Calculated properties

Ba₂O₃Sr₂ (space group #35) by r²SCAN → bulk modulus B0 39 GPa